We ran r2SCAN meta-GGA on epsilon-FeSi (P213) (+1.6% biaxial strain in the (001) plane) and found that its volume is 10.9 Å³ per atom.
When NiTi$_{2}$S$_{2}$Se$_{2}$ (Cm, monoclinic) (-1% [100] uniaxial strain) is calculated with GGA-PBEsol, the volume is 16.4 Å³ per atom.